{"compound": "Cu", "space_group": "Fm-3m", "system": "Mg-N pair (Mg on Cu's site and interstitial N), 108-site supercell", "method": "r²SCAN", "remark": "not checked against measurements", "maximum binding energy among the configurations examined (attraction positive) [eV]": 0.394}